Computed values

compound	symmetry	case	theory	remark	result
diffusion of Si along the Mo(110)–TiN(111) coincidence boundary, TiN being Ti-terminated	-	near-coincidence 14:13 cell, rotated through 0.8°, TiN layer under 0.2% and -2.7% in-plane strain	r2SCAN meta-GGA	this method missed its lab check; an idealized interface; may depend on the cell's width	activation energy in the easiest direction minus the bulk's -0.26 eV; activation energy in the easiest direction minus the bulk's, plus the segregation energy -0.71 eV
tellurantimony (Sb2Te3)	-	cobalt at an interstitial site (Co_i)	DD-RSH-CAM	this charge state isn't settled	distance from the Co atom to its nearest neighbour, Te (charge +2) 2.60 Å
amorphous form of InGaZnO4	-	O atom (bonded to 2 In and 2 Zn; 1.89 Å from the defect) at an O vacancy (charge +2; the missing O was bonded to 1 In, 1 Ga and 2 Zn; nearest metals Zn at 1.9 Å, Ga at 2.0 Å, Zn at 2.4 Å, In at 2.5 Å and Ga at 3.2 Å)	HSE06 on r2SCAN geometries	such values missed their lab check; a learned potential made the glass	quadrupole coupling C_Q of ¹⁷O -2.98 MHz
Au	#225	F_i migration, p(F2) = 1 bar, dilute-solution approximation, compound formation neglected	r2SCAN + harmonic transition-state theory	not checked against measurements	log10 of the permeability in atoms/(m s) (400 °C) 17.0; log10 of the permeability in atoms/(m s) (800 °C) 17.6
amorphous Y2Si2O7	-	one N2 molecule, at one cell's lowest site, centred 2.47 Å from the nearest atom of the undisturbed glass, closest contact N to O 2.54 Å, at rest	r2SCAN+rVV10	a learned potential made the glass	harmonic wavenumber of the guest with the glass held still (highest mode) 2470 cm-1; harmonic wavenumber of the guest with the glass held still (2nd highest mode) 270 cm-1; harmonic wavenumber of the guest with the glass held still (3rd highest mode) 240 cm-1; harmonic wavenumber of the guest with the glass held still (4th highest mode) 220 cm-1; harmonic wavenumber of the guest with the glass held still (5th highest mode) 180 cm-1; harmonic wavenumber of the guest with the glass held still (6th highest mode) 150 cm-1
amorphous oxide of In and Ga in the atomic ratio 2:1	-	O atom (neighbours Ga at 2.00 Å (which has 5 O), In at 2.11 Å (6 O), In at 2.16 Å (6 O), In at 2.21 Å (5 O)), non-defective cell, melt-quench realization 7, spectrum broadened by 1 eV, photon energies calibrated using the experimental ZnO peak	LAK with a full core hole on r2SCAN geometries	such values missed their lab check; a learned potential made the glass	onset of the O K-edge absorption (where the cross-section reaches 0.25 Mb) 531.75 eV; centroid of the O K-edge absorption (over 528 to 548 eV) 538.86 eV; peak energy of the O K-edge absorption (1st of 3 peaks) 533.9 eV; peak energy of the O K-edge absorption (2nd of 3 peaks) 537.3 eV; peak energy of the O K-edge absorption (3rd of 3 peaks) 540.1 eV
a single W adatom on Pt(111) under 1.5% of biaxial tension	-	-	transition-state theory on RPBE with PBEsol's prefactor	not checked against measurements	rate per path of hopping in the easiest direction (25 °C) 34000 s⁻¹; rate per path of hopping in the easiest direction (100 °C) 1.4e+06 s⁻¹; rate per path of hopping in the easiest direction (250 °C) 1e+08 s⁻¹; rate per path of hopping in the easiest direction (400 °C) 1.1e+09 s⁻¹
elementary step Si3H8* → SiH3SiH2SiH2* + H* on the Si termination of tetragonal WSi2(112) at 14.5 nm⁻² F precoverage	-	periodic surface cell of 1.24 square nanometres	harmonic transition-state theory on rev-vdW-DF2	this method missed its lab check on clean surfaces' barriers; the surface itself rearranges; the layer rearranges into a lower form than its reference; the layer has a lower arrangement that the search missed; counts from the reactant's rearranged layer; the top may be too high, as its layer is in a higher form than the reactant's; may include a further rebuilding of the surface	log10 of the forward rate constant in s⁻¹ (200 °C) -4.9; log10 of the forward rate constant in s⁻¹ (300 °C) -1.9; log10 of the forward rate constant in s⁻¹ (400 °C) 0.2
TiSi	Pnma	interstitial Cu	r2SCAN meta-GGA	not checked against measurements	solution energy (against bulk Cu) 2.62 eV
the gas-phase protolysis TiHCpCl2 + H2 → TiH2CpCl + HCl	-	-	ωB97X-D3(BJ)	-	Ti-H distance (new bond in the first product) 1.68 Å; Ti-H Mayer bond order (new bond in the first product) 0.94; Hirshfeld charge on the Ti in the first product 0.34 e; H-Cl distance (new bond in the second product) 1.28 Å; H-Cl Mayer bond order (new bond in the second product) 0.99
h-BN	#194	oxygen–magnesium complex (O_N–Mg_B), at the measured lattice, charge -1, spin 1/2, about Cs symmetry, nucleus: N with 2 B at 1.38 to 1.39 Å and 1 Mg at 1.92 Å, 3.93 Å from the atom with the most spin, mean of 2 alike	PBEsol on HSE06 geometries	-	isotropic ¹⁴N hyperfine coupling a 1.00 MHz; axial ¹⁴N hyperfine coupling b (A∥ = a + 2b) 0.19 MHz; quadrupole coupling eQVzz/h of ¹⁴N -2.91 MHz; net spin on the atom (in its Voronoi cell) 0.002 electrons
Si2H6(ads) → SiH3SiH2(ads) + H(ads) on Si-terminated CoSi2(111) at a Cp precoverage of 4.0 nm⁻²	-	periodic surface cell of 1.49 square nanometres	optB88-vdW//rev-vdW-DF2	the same calculation in rev-vdW-DF2 missed its lab check on clean surfaces' barriers; the layer has a lower arrangement that the search missed	activation barrier from the adsorbed reactant 1.19 eV; energy of the transition state relative to the gas-phase reactant 0.65 eV